Calculated properties

bare CoSi<sub>2</sub>(111) slab whose topmost trilayer is Si–Co–Si, intact adsorbed NH3, at a coverage of 0.91/nm² by r²SCAN on r²SCAN+rVV10 geometries => Φ_(surface+adsorbate) 4.18 eV
amorphous phase of In-Ga-Zn-O with 2:1:3 cation stoichiometry, O atom (bonded to 1 In, 1 Ga and 1 Zn; 2.83 Å from the defect) at interstitial H (charge +1; as a hydroxyl; nearest metals Ga at 2.4 Å, In at 2.6 Å, In at 2.7 Å, In at 2.8 Å and In at 3.1 Å) by r²SCAN (remark: such values missed their lab check; a learned potential made the glass) => ¹⁷O quadrupolar coupling constant C_Q 3.02 MHz, asymmetry parameter η of the electric field gradient tensor 0.34
interstitial O in amorphous In-Ga-Zn oxide (In:Ga:Zn = 3:1:2), at a site where it rests at charge 0 as a peroxide ion, with O bonded to Zn at 2.02 Å, and O bonded to Zn at 1.93 Å, Ga at 1.98 Å, In at 2.39 Å by HISS (remark: a learned potential made the glass; not checked against measurements, and a related check on crystals missed; a single hole may be bound too weakly; one site in one model) => effective correlation energy U_eff -0.51 eV
polar orthorhombic (Pca21) HfO2 with Y on 6.25% of the cation sites and compensating vacancies on 1.56% of the O sites, (001) film at -2% biaxial strain, one quasi-random Hf30Y2O63 cell by r²SCAN+rVV10 (remark: not checked against measurements) => calculated band-gap energy (counting any defect levels) 3.8 eV
splitting of Al(CH<sub>2</sub>CHCH<sub>2</sub>)Cl* into AlCl* + CH<sub>2</sub>CHCH<sub>2</sub>* on the mixed aluminum/nickel-terminated NiAl(110) surface by rev-vdW-DF2 (remark: this method puts whole depositions too far uphill) => reaction energy at infinite separation of the adsorbed species 0.23 eV
breakdown of CCHCHCO already adsorbed on ruthenium (10-11) into CHCHC* and CO* by RPBE//rev-vdW-DF2 (remark: not checked against measurements) => reaction energy at infinite separation of the adsorbed species -0.58 eV
Nb adatom on (101)-oriented D022 Al<sub>3</sub>Nb with an outermost layer of Al, lowest-energy termination, no surface reconstruction by GGA-PBEsol (remark: not checked against measurements; its lowest form is Nb on Al's site plus Al adatom; this ideal face wouldn't be stable in equilibrium) => effective formation energy at 300 °C relative to the stoichiometric bulk crystal 0.90 eV
Cl⁻ production by DEA to gas-phase RhCl(OH) with Rh(OH) as the neutral fragment by CCSD(T)//ωB97X-D3(BJ) (remark: not checked against measurements) => reaction threshold energy from thermochemistry at 0 K 0.00 eV
reaction Al(acac)(CH3)* → Al(acac)* + CH3* on Al-terminated θ-CuAl2(001) precovered with 10.9 O per nm², 1.46 nm² cell, acac: acetylacetonate by optB88-vdW//rev-vdW-DF2 (remark: this method puts whole depositions too far uphill; the surface itself rearranges; the layer rearranges into a lower form than its reference; an adsorbed state may be short-lived; the layer has a lower arrangement that the search missed; may include a further rebuilding of the surface) => reaction energy at infinite separation of the adsorbed species -0.30 eV
hydroxylated α-cristobalite SiO<sub>2</sub>(101) (single silanols, 4.9 OH/nm²), band of the Si-H stretch of SiH3 bonded to O (2 modes per cell) at the reacting site after the step Hf-O-H* + SiH3(NiPr2) → Hf-O-SiH3* + HNiPr2 (earlier: HfCl4 binds at O-H and loses Cl as HCl, then H2O replaces the grafted group's Cl with OH, releasing HCl (three times)), computational cell 1.6 nm² in area by GGA-PBEsol (remark: the product may have lower forms) => avg. bond length (stretching bonds) 1.497 angstrom
bare TiN(100) slab, full inhibitor layer of methanethiol (bound by MeSH → CH3S* + ½ H2), surface cell area 1.78 nm², 6.2 molecules nm⁻² by r²SCAN+rVV10 (remark: this method missed its lab check on layers' densities and losses; its electronic state is in doubt) => mean ΔE<sub>rxn</sub> per molecule -1.19 eV, reaction energy for re-adsorption of the most weakly bound molecule -0.66 eV
the gas-phase dissociation MgCl(OMe)⁻ → MgCl + OCH3⁻ by ωB97M-V//ωB97X-D3(BJ) (remark: not checked against measurements) => energy change on dissociation at 0 K 3.15 eV
amorphous In-Ga oxide (In:Ga = 3:1), In atom (bonded to 6 O; to 5 O without the defect; 2.64 Å from the defect) at an O vacancy (charge +2; the missing O was bonded to 3 In; nearest metals In at 2.3 Å, In at 2.5 Å, In at 2.6 Å, In at 2.6 Å and Ga at 3.5 Å) by LAK on r²SCAN geometries (remark: such values missed their lab check, which had only other elements; a learned potential made the glass) => ¹¹⁵In nuclear quadrupole coupling constant (C_Q) 117 MHz
wurtzite CdS, Cl at an interstitial site (Cl<sub>i</sub>), each chemical potential set to the energy per atom of the pure element by r²SCAN+rVV10 with HSE06 band edges (remark: a lower state may be missing; not checked against measurements) => formation energy (E<sub>F</sub> = E<sub>g</sub>/2) 0.68 eV, preferred defect charge q with the electron chemical potential at mid-gap -1 e
Si0.5Ge0.5(100)-(2×1), with one Cl on each dimer atom, etch step (*Ge)GeCl3 → *GeCl + GeCl2(g) (GeCl2 leaving; once the site has reacted with 2 Cl2), at a site where one Ge atom starts bonded to Cl at 2.17, Cl at 2.17, Cl at 2.18, Ge at 2.57 Å, 1.22 nm² cell by HSE06-D3(BJ)//r²SCAN+rVV10 (remark: not checked against measurements; includes the strain of a crowded layer; one random arrangement of the alloy) => reaction energy with the adsorbed products as the final state -0.18 eV
Pt (space group Fm-3m), unsupported 1.8-nm-thick nanosheet with (110) faces, made, 13 ML thick by RPBE on rescaled PBEsol geometries (remark: this method missed its lab check on elements' work functions) => workfunction ϕ 5.08 eV